At the rev-vdW-DF2 level, dissociation of adsorbed CH3N(CH2)CHCHN(CH2)CH2 into adsorbed CH3N(CH)CHCHN(CH2)CH2 and an adsorbed H atom on Ni-terminated δ-Ni2Si(100) (axes b < a < c) shows a C-H distance in the transition state (breaking bond) of 1.79 Å, a magnitude of the transition state's imaginary frequency (rigid slab) of 559 cm-1, a net Bader charge on the adsorbate in the transition state of -0.74 e and a zero-point correction to the forward barrier of -0.15 eV.
At the a collision-limit estimate on ωB97M-V//PBE0-D3(BJ) level, the gas-phase reaction AlH2(OtBu) → AlH(OtBu) + H (remark: not checked against measurements) shows a log10 of an upper bound on the high-pressure rate constant in s⁻¹ (200 °C) of -22.9, a log10 of an upper bound on the high-pressure rate constant in s⁻¹ (300 °C) of -15.9 and a log10 of an upper bound on the high-pressure rate constant in s⁻¹ (400 °C) of -11.1.